DFT results

CdMgY$_{2}$Cs$_{2}$Se$_{6}$ [Amm2, orthorhombic]
functional: r²SCAN
min. optical phonon freq. at Γ (imag. as negative): 35.74 cm^-1
ε$_{∞}$ (isotropic average): 4.721
direction-averaged n(0): 2.173

C54 titanium disilicide [Fddd, orthorhombic], biaxially strained by -1.2% in the (001) plane
functional: PBEsol
min. optical phonon freq. at Γ (imag. as negative): 195.9 cm^-1

triclinic WHfMoO₆ [P1]
functional: PBEsol
remark: not the ground state
min. optical phonon freq. at Γ (imag. as negative): 72.30 cm^-1

Au$_{4}$PtBa [Cmmm, orthorhombic], at p = 1 GPa
functional: HISS
min. optical phonon freq. at Γ (imag. as negative): 44.26 cm^-1

PbMgP$_{2}$O$_{8}$ [C2/m, monoclinic]
functional: PBEsol
min. optical phonon freq. at Γ (imag. as negative): 98.98 cm^-1

MoTaCN [P31m]
functional: PET-OMat-S (machine-learned potential)
min. optical phonon freq. at Γ (imag. as negative): 128.2 cm^-1

β-zinc molybdenum oxide, biaxially strained by -1.5% in the (100) plane
functional: PBEsol
min. optical phonon freq. at Γ (imag. as negative): 98.06 cm^-1

CrB-type calcium monosilicide, under uniaxial strain of -3% in the [100] direction, other dimensions fixed
functional: PBEsol
min. optical phonon freq. at Γ (imag. as negative): 161.8 cm^-1
electron-phonon coupling strength λ: 0.252
electron mean free path (EMFP) at 300 K: 9.339 nm